Computed values

clean Rh(111), ordered monolayer of the thiol C2H6S (R-SH → RS* + ½ H2, R = ethyl) by r2SCAN+rVV10 on rev-vdW-DF2 geometries (remark: this kind of calculation missed its lab check) -> packing density with the lowest energy per molecule (out of 4.02, 4.6 and 5.36) 4.02 molecules/nm²
an extra F atom in amorphous W36Si14N50, mean over cells by DFT (r2SCAN) (remark: not checked against measurements; a cell of the glass isn't fully settled; the settled glass's own saddles weren't calculated, which makes the barrier unsure; an unconverged hop may be higher; a learned potential made the glass) -> zero-point correction to the activation energy of permeation (from F2 gas) 0.03 eV
amorphous Ga-Zn oxide (Ga:Zn = 5:1), O atom (bonded to 3 Ga; 3.04 Å from the defect) at an O vacancy (charge 0; the missing O was bonded to 3 Ga; nearest metals Ga at 1.4 Å, Ga at 1.6 Å, Ga at 2.6 Å, Ga at 3.3 Å and Ga at 3.3 Å) by DFT (r2SCAN) (remark: not checked against measurements; a learned potential made the glass; includes a lasting rearrangement of the glass; with the core hole its sign may differ) -> initial-state O 1s binding-energy shift (relative to its element's mean in the defect-free film) -0.25 eV, initial-state O 1s binding-energy shift (relative to the same atom without the defect) -0.15 eV
ordered Hf0.5Zr0.5O2 [No. 7], titanium-nitrogen pair (TiHf–NO), ferroelectric orthorhombic phase with alternating (001) planes of Hf and Zr, q = -1, at the O site neighboring 2 Hf at 2.12–2.24 Å and 2 Zr at 2.15–2.26 Å by DFT (r2SCAN) -> Bader charge of O (one atom 2.9 Å from the defect's centre) -1.32 e, Bader charge of Zr (one atom 2.9 Å from the defect's centre) 2.63 e, Bader charge of O (one atom 3.2 Å from the defect's centre) -1.30 e, Bader charge of O (mean over 2 atoms 3.3 Å from the defect's centre) -1.33 e, Bader charge of O (one atom 3.4 Å from the defect's centre) -1.33 e, Bader charge of O (one atom 3.5 Å from the defect's centre) -1.34 e